Computed values

Within r2SCAN+rVV10, BiInSe3 (space group R3m) (at 300 K) is found to have a lattice thermal conductivity of 0.97 W/(m K), an isotopically pure lattice thermal conductivity of 0.98 W/(m K), a lattice thermal conductivity in 100 nm grains of 0.79 W/(m K), a lattice thermal diffusivity of 0.66 mm²/s, an isochoric heat capacity of 1.48 MJ/(m³ K) and a heat capacity weighted anharmonic linewidth percent of frequency of 5.0.
Within r2SCAN+U, CrV2MoO6 (space group R3) (at 300 K) is found to have a lattice thermal conductivity (a) of 18 W/(m K), a lattice thermal conductivity (b) of 18 W/(m K) and a lattice thermal conductivity (c) of 21 W/(m K).
Dy<sub>2</sub>SnS<sub>5</sub> (space group #55) (temp. 600 K) was studied in r2SCAN meta-GGA, where its lattice thermal conductivity (a) equals 1.3 W/(m K), its lattice thermal conductivity (b) equals 1.8 W/(m K) and its lattice thermal conductivity (c) equals 2.3 W/(m K).
RhBi$_{2}$AgO$_{6}$ (space group R3) (300 K) was studied in r2SCAN meta-GGA, where its lattice thermal conductivity equals 1.2 W/(m K), its isotopically pure lattice thermal conductivity equals 1.2 W/(m K), its lattice thermal conductivity in 100 nm grains equals 1.1 W/(m K), its lattice thermal diffusivity equals 0.51 mm²/s, its isochoric heat capacity equals 2.46 MJ/(m³ K) and its heat capacity weighted anharmonic linewidth percent of frequency equals 5.0.
Within r2SCAN+rVV10, 3R-MoSeS (space group R3m) (300 K) is found to have a lattice thermal conductivity (a) of 68 W/(m K), a lattice thermal conductivity (b) of 68 W/(m K) and a lattice thermal conductivity (c) of 3.0 W/(m K).
Pr4Si3S12 (space group R3c) (at 600 K) was studied in r2SCAN meta-GGA, where its lattice thermal conductivity (a) equals 0.37 W/(m K), its lattice thermal conductivity (b) equals 0.37 W/(m K) and its lattice thermal conductivity (c) equals 0.52 W/(m K).
Sc2CF2 (space group P-3m1) (at 300 K) was studied in r2SCAN+rVV10, where its lattice thermal conductivity (a) equals 13 W/(m K), its lattice thermal conductivity (b) equals 13 W/(m K) and its lattice thermal conductivity (c) equals 5.1 W/(m K).
ordered InSb$_{0.25}$As$_{0.75}$ (space group P$\bar{4}$3m) (300 K) was studied in r2SCAN+rVV10, where its lattice thermal conductivity equals 14 W/(m K), its isotopically pure lattice thermal conductivity equals 14 W/(m K), its lattice thermal conductivity in 100 nm grains equals 5.4 W/(m K), its lattice thermal diffusivity equals 11 mm²/s, its isochoric heat capacity equals 1.33 MJ/(m³ K) and its heat capacity weighted anharmonic linewidth percent of frequency equals 0.99.
Within r2SCAN+U, Mn$_{3}$Zn$_{2}$O$_{8}$ (space group C2/m) (600 K) is found to have a lattice thermal conductivity of 6.2 W/(m K), an isotopically pure lattice thermal conductivity of 6.2 W/(m K), a lattice thermal conductivity in 100 nm grains of 4.4 W/(m K), a lattice thermal diffusivity of 1.7 mm²/s, an isochoric heat capacity of 3.70 MJ/(m³ K) and a heat capacity weighted anharmonic linewidth percent of frequency of 3.2.
Within r2SCAN meta-GGA, Al$_{2}$Cu$_{2}$SeS$_{3}$ (space group C2) (600 K) is found to have a lattice thermal conductivity of 2.7 W/(m K), an isotopically pure lattice thermal conductivity of 2.7 W/(m K), a lattice thermal conductivity in 100 nm grains of 1.5 W/(m K), a lattice thermal diffusivity of 1.3 mm²/s, an isochoric heat capacity of 2.09 MJ/(m³ K) and a heat capacity weighted anharmonic linewidth percent of frequency of 5.7.
Sc$_{2}$Te$_{5}$O$_{13}$ (space group P$\bar{1}$) (600 K) was studied in r2SCAN+rVV10, where its lattice thermal conductivity (a) equals 1.7 W/(m K), its lattice thermal conductivity (b) equals 1.3 W/(m K) and its lattice thermal conductivity (c) equals 1.2 W/(m K).
VK$_{2}$As$_{2}$ (space group Ibam) (600 K) was studied in r2SCAN+rVV10, where its lattice thermal conductivity equals 1.1 W/(m K), its isotopically pure lattice thermal conductivity equals 1.1 W/(m K), its lattice thermal conductivity in 100 nm grains equals 0.96 W/(m K), its lattice thermal diffusivity equals 0.78 mm²/s, its isochoric heat capacity equals 1.39 MJ/(m³ K) and its heat capacity weighted anharmonic linewidth percent of frequency equals 5.0.
phenacite (Be$_{2}$SiO$_{4}$) (300 K) was studied in r2SCAN meta-GGA, where its lattice thermal conductivity (a) equals 50 W/(m K), its lattice thermal conductivity (b) equals 50 W/(m K) and its lattice thermal conductivity (c) equals 81 W/(m K).
Within r2SCAN+rVV10, Ba3Bi2 (space group P-3m1) (at 300 K) is found to have a lattice thermal conductivity (a) of 0.90 W/(m K), a lattice thermal conductivity (b) of 0.90 W/(m K) and a lattice thermal conductivity (c) of 0.94 W/(m K).
Within r2SCAN+rVV10, SnB2O3F2 (space group P31m) (at 300 K) is found to have a lattice thermal conductivity (a) of 14 W/(m K), a lattice thermal conductivity (b) of 14 W/(m K) and a lattice thermal conductivity (c) of 4.5 W/(m K).
AgRbSe$_{4}$ (space group P2$_{1}$2$_{1}$2$_{1}$) (300 K) was studied in r2SCAN+rVV10, where its lattice thermal conductivity equals 0.40 W/(m K), its isotopically pure lattice thermal conductivity equals 0.40 W/(m K), its lattice thermal conductivity in 100 nm grains equals 0.35 W/(m K), its lattice thermal diffusivity equals 0.28 mm²/s, its isochoric heat capacity equals 1.42 MJ/(m³ K) and its heat capacity weighted anharmonic linewidth percent of frequency equals 5.2.